Computed values

[r2SCAN meta-GGA] Mg2MnPd9 [P4/mmm] (remark: metallic, and in good metals electrons carry most of the heat): Pugh ratio (K/G) = 3.29, longitudinal wave velocity = 4.62 km s⁻¹, sound velocity vT (shear mode) = 2.15 km s⁻¹, average sound speed v_avg = 2.42 km s⁻¹, θ_Debye = 292 K, κ_min = 0.81 W/(m K)
[r²SCAN+rVV10] monoclinic C14H16CdN2O6S [C2/c, no. 15]: n-type DOS effective mass = 5.5 m0, NC (300 K) = 3.3e+20 cm⁻³, energy distance from the lowest conduction band to the next = 0.00 eV, effective mass of a hole (m*h) = 5.0 m0, mdh* = 4.0 m0, valence-band effective DOS at 300 K = 2e+20 cm⁻³
[r2SCAN meta-GGA] tetragonal La4CoIn3 [P4/mmm, no. 123]: magnetic moment on the cobalt atom = 1.69 μ_B
[r2SCAN meta-GGA] cubic V3GaN [Pm-3m, no. 221]: 2p-projected electron count per N site in the occupied bands = 4.2, occupied N 2p band centre relative to EF = -6.02 eV
[r2SCAN meta-GGA] tetragonal Ti2ReB2 [P4/mbm, no. 127]: E_form = -0.90 eV atom⁻¹
[r2SCAN meta-GGA] monoclinic RuIr5B4 [C2/m, no. 12]: mean atoms-in-molecules (AIM) basin volume for Ru = 12.8 Å3, mean atoms-in-molecules (AIM) basin volume for Ir = 15.7 Å3, mean atoms-in-molecules (AIM) basin volume for B = 6.1 Å3
[r2SCAN meta-GGA] Sc2Ru4Ga3 [C2/m]: absorptive part ε2 of the interband dielectric function averaged from 800 to 2500 nm = 35
[HSE06 hybrid DFT] monoclinic Bi4FeS7 [C2/m, no. 12]: electron effective mass along the lightest direction = 0.13 m0, electron effective mass along the heaviest direction = 1.6 m0, n-type DOS effective mass = 0.33 m0, NC (300 K) = 4.9e+18 cm⁻³, effective mass of a hole (m*h) = 1.1 m0, mh* in the lightest direction = 0.77 m0
[r2SCAN meta-GGA] PdRh2Se4 [C2/m]: mean Bader charge on palladium atoms = 0.26 e, mean Bader charge on rhodium atoms = 0.31 e, mean Bader charge on selenium atoms = -0.22 e
[r2SCAN meta-GGA] monoclinic Co3Te2Se2 [C2/m, no. 12]: (ρλ)_max (worst transport axis) = 95.3 ×10⁻¹⁶ Ω m²
[r²SCAN+rVV10] PdSn4S3 [Pm]: occupied S 3p band centre relative to EF = -3.69 eV
[r2SCAN meta-GGA] monoclinic Rh6CuZn [C2/m, no. 12]: volume per atom = 13.4 Å³ per atom